Within r²SCANh, orthorhombic LaScO3 (Pnma) is found to have a formation energy per atom of -3.9 eV/atom.